## HfPt2Se3Te3 (space group Cm), 2D sheet, 1 layer thick
EV93 results
remark: doubtful
electron affinity: 3.96 eV

## GaAlBAs3 (space group Cm), (010) surface, 5.6 Å film
WC results
electron affinity: 4.87 eV

## MgH2OCl2 (space group Pnma), (100)-oriented surface, 13.2 Å thick layer
BLYP results
electron affinity: 1.69 eV

## Ag2ClBr (space group Fmm2), (010) surface, 11.8 Å film
PBEsol results
electron affinity: 4.40 eV

## Sn3Ge2S2Se8 (space group Cm), 2D sheet, 2 ML
sX-LDA results
remark: doubtful
electron affinity: 5.82 eV

## Pt3SeS5 (space group Cm), 2D sheet, 2 ML
rVV10 results
remark: doubtful
electron affinity: 4.75 eV

## MgHg3SeTe3 (space group R3m), (11-20)-oriented surface, 6.8 Å thick layer
HISS results
electron affinity: 3.90 eV

## GaAlS3, neutral S monovacancy (V_S) (next to 3 Al and 1 Ga) in a sheet, calculated in a cell of 20 atoms
r²SCAN results
remark: doubtful
electron affinity: 3.83 eV